Simulation summary

formula  symmetry  case  functional  remark  highest optical phonon frequency at Γ [cm^-1]  experiment
NiSi2  Fm-3m  +3.6% uniaxial strain along [001], other dimensions held  PET-OMat-S (machine-learned potential)  without LO-TO splitting  282  -
γ-triphosphorus pentanitride  -  (001) in-plane biaxial strain of +1.2%  PBEsol  without LO-TO splitting  1154  -
Mg2SnSiO6  R3  -  SevenNet-0+D3(BJ) (machine-learned potential)  without LO-TO splitting  692  -
L10 PtZn  P4/mmm  P = 3 GPa  CHGNet 0.3.0 (machine-learned potential)  doubtful: it relaxed to a cell whose proportions differ from the given one's by over 8%; without LO-TO splitting  134  -
AlB2-type yttrium diboride  -  -  PET-OMat-S (machine-learned potential)  without LO-TO splitting  609  -
hcp iridium  P63/mmc  -  MACE-MPA-0 (machine-learned potential)  without LO-TO splitting  178  -
AgCu5Al2  R-3m  -  PET-OMat-S (machine-learned potential)  without LO-TO splitting  267  -
clausthalite (lead selenide)  -  -1.6% axial strain in the [110] direction  PBEsol  without LO-TO splitting  58  unstrained PbSe (Fm-3m): zone-centre TO phonon = 44 cm⁻¹ (300 K)
SnZnTe2  Cm  -  MACE-MPA-0 (machine-learned potential)  without LO-TO splitting  138  -
TlAlAs2  P4/mmm  P = 1.5 GPa  PET-MAD-S 1.6 (machine-learned potential)  without LO-TO splitting  249  -
NaLaSn2O6  P4/mmm  -  MACE-MPA-0 (machine-learned potential)  without LO-TO splitting  732  -
rutile MnF2  P42/mnm  -  PBE+U  without LO-TO splitting  475  highest zone-centre phonon = 476 cm⁻¹ (rutile, single crystal, 298 K, B2g, highest Raman-active mode; infrared modes not listed, Raman scattering)